DFT results

compound & symmetry & system & method & remark & result \\
\hline
rhombohedral CuAl₄GaO₈ & R3m & - & PBEsol & - & atomic volume 9.5 Å³/atom \\
monoclinic GaIn₂SbTe₆ & Pm & - & r2SCAN+rVV10 & - & lowest q = 0 optical phonon frequency ν_opt (minus sign if imaginary) -37.03 cm^-1 \\
rhombohedral W₂Co₃Cu & R3̄m & fixed Nb₂Co₃Cu cell & r²SCAN & doubtful: the cells may be in different spin or electronic states, so their differences needn't come from the stated change & density of states N(E) averaged over approximately E_F ± 0.2 eV 0.861 states/eV per atom \\
trigonal Co₂Sn₂Ge & P3̄m1 & fixed Co₂Al₂Ge cell & SevenNet-0 (machine-learned potential) & without LO-TO splitting & highest optical phonon frequency at Γ 364 cm^-1 \\
triclinic Cd₂Zn₄Se₄STe & P1 & - & DD-r2SCANH & - & calculated min. direct gap 2.555 eV \\
monoclinic ScGe₂InSeS₄ & Cm & - & MACE-MPA-0 (machine-learned potential) & - & atomic volume 22.9 Å³/atom \\
ZrFe2Ga & Fm-3m & on the lattice of TiFe2Ga & r²SCAN & doubtful: a control may not isolate what it is meant to, or may not be quite as described & mean nearest-neighbour distance 2.505 angstrom; ⟨d⟩ from the Zr site to its 8 NNs 2.505 angstrom \\
trigonal SnPb₂SSe₂ & P3̄m1 & - & r²SCAN & - & ρ_calc 7.196 g/cm³; mean nearest-neighbour distance 3.005 angstrom; length of lattice vector a 4.284 angstrom; c 10.50 angstrom; ⟨d⟩ from the Sn site to its 6 NNs 3.013 angstrom \\
rhombohedral SrBi₂HfO₆ & R3 & pressure: 9 GPa & HSE06 & - & length of lattice vector a 5.917 angstrom; c 14.17 angstrom; ρ_calc 9.043 g/cm³; mean nearest-neighbour distance 2.145 angstrom; minimum distance from O to its nearest neighbors 2.030 angstrom; d_max from O to its first coordination shell 2.351 angstrom \\
Mg3Te2Se & Immm & - & PBEsol+D3(BJ) & - & bulk elastic modulus 59 GPa \\
monoclinic ordered Ge₀.₂₅Si₀.₇₅ & Cc & +3% axial strain in the [100] direction & Tersoff (force field) & - & atomic volume 19.2 Å³/atom \\
orthorhombic ReRh₂ & Immm & - & MACE-MPA-0 (machine-learned potential) & - & atomic volume 14.3 Å³/atom \\